Calculations on In4GeS4 (space group Pa-3, cubic) with DFT (r2SCAN) yield an effective longitudinal optical phonon frequency of 34 meV.
With DFT (r2SCAN), we obtain for GaPO2S2 (space group C2, monoclinic) an effective longitudinal optical phonon frequency of 53 meV.
With DFT (r2SCAN), we obtain for La2HfN2Se2 (space group I4/mmm) an effective longitudinal optical phonon frequency of 42 meV.
With r2SCAN+rVV10 and r2SCAN, we obtain for Cs2AgAuCl6 (space group I4/mmm) an effective longitudinal optical phonon frequency of 13 meV.
Calculations on rutile GeO2 (space group P42/mnm) with DFT (r2SCAN) yield an effective longitudinal optical phonon frequency of 87 meV.
Calculations on alpha-rhodium(III) oxide with DFT (r2SCAN) yield an effective longitudinal optical phonon frequency of 68 meV.
With r2SCAN+rVV10 and r2SCAN, we obtain for the potassium silver phosphide K2AgP (space group Cmcm, orthorhombic) an effective longitudinal optical phonon frequency of 22 meV.
With r2SCAN+rVV10 and r2SCAN, we obtain for the silver magnesium tin telluride Ag2MgSnTe4 (space group I-42m, tetragonal) an effective longitudinal optical phonon frequency of 24 meV.
Calculations on the thallium samarium selenide TlSmSe2 (space group R-3m, rhombohedral) with r2SCAN+rVV10 and r2SCAN yield an effective longitudinal optical phonon frequency of 20 meV.
With DFT (r2SCAN), we obtain for Dy3CuSiS7 (space group P63, hexagonal) an effective longitudinal optical phonon frequency of 31 meV.
Calculations on the yttrium tungsten nitride YWN3 (space group Cmcm, orthorhombic) with DFT (r2SCAN) yield an effective longitudinal optical phonon frequency of 72 meV.
Calculations on stannite Cu2ZnGeS4 (space group I-42m) with DFT (r2SCAN) yield an effective longitudinal optical phonon frequency of 37 meV.